| Formula | Symmetry | Theory | Result |
|---|---|---|---|
| Hg$_{2}$Fr$_{3}$F$_{7}$ | No. 139 | r2SCAN | Hg 5d electron count per atom (filled states) 9.9; occupied Hg 5d band center relative to the valence band maximum -4.30 eV; F 2p electron count per atom (filled states) 5.8; occupied F 2p band center relative to the valence band maximum -2.37 eV |
| GaCuLaSrO$_{5}$ | No. 8 | r2SCAN+U | Ga 4s electron count per atom (filled states) 0.5; occupied Ga 4s band center relative to the valence band maximum -6.21 eV; Ga 4p electron count per atom (filled states) 0.8; occupied Ga 4p band center relative to the valence band maximum -3.90 eV; O 2p electron count per atom (filled states) 5.0; occupied O 2p band center relative to the valence band maximum -2.78 eV |